At the DFT-r2SCAN level, Ba$_{4}$PtGa$_{3}$ (space group Pmm2, orthorhombic) shows an unscreened plasma energy of the conduction electrons of 2.39 eV, a lowest principal unscreened plasma frequency of 1.53 eV, a first (lowest) plasmon energy of 8.79 eV, a negative of the ratio of the real to the imaginary part of the permittivity at 633 nm of 0.01, a solar absorptance at zero transmittance of 50 % and a visible transmittance T$_{vis}$ at a film thickness of 10 nm of 36 %.